Calculated properties

Compound	Symmetry	Theory	Result
tin antimonide (SnSb)	F-43m	DFT-PBE	DOS near EF (about ±0.4 eV) 0.784 states/eV per atom; energy difference ΔE with respect to the P-6m2 phase 51.90 meV/atom
B2NP	P3m1	DFT (LDA)	DOS near EF (about ±0.4 eV) 0.176 states/eV per atom